First-principles data

Crystal	Case	Functional	Remark	NQCC C_Q for ¹⁷O [MHz]
low-density a-InGaZnO4 (ρ = 4.75 g/cm³)	O atom (bonded to 3 In and 1 Zn; 3.13 Å from the defect) at an O vacancy (charge +2; the missing O was bonded to 2 In and 2 Zn; nearest metals Zn at 1.9 Å, Zn at 2.3 Å, In at 2.3 Å, In at 3.0 Å and Zn at 3.3 Å)	HSE06 on r²SCAN geometries	such values missed their lab check; a learned potential made the glass; the structure isn't a minimum in HSE06; includes a lasting rearrangement of the glass	-3.71
a-In–Ga–Zn–O with cation ratio In:Ga:Zn = 5:1:6	O atom (bonded to 2 In and 2 Zn; 3.73 Å from the defect) at interstitial H (charge +1; as a hydroxyl; nearest metals Zn at 2.4 Å, Zn at 2.4 Å, In at 2.5 Å, Zn at 2.8 Å and In at 2.9 Å)	LAK on r²SCAN geometries	such values missed their lab check; a learned potential made the glass	2.88